## amorphous InGaZnO4, Zn atom (neighbours O at 1.88, 1.92, 2.06 and 2.08 Å; nearest metal Zn at 3.03 Å; 2.51 Å from the defect) at interstitial H (charge +1; as a hydroxyl; nearest metals Zn at 2.5 Å, Ga at 2.5 Å, In at 2.6 Å, In at 3.4 Å and In at 3.4 Å)
r²SCAN results
remark: not checked against measurements; a learned potential made the glass; without the cell's charged background, about 0.2 eV higher per unit of positive charge; with the core hole its sign may differ
Zn 1s BE shift (initial state only) vs. mean Zn BE of the defect-free film: 0.04 eV
Zn 1s binding energy shift in the initial-state approximation, relative to the same atom without the defect: 0.52 eV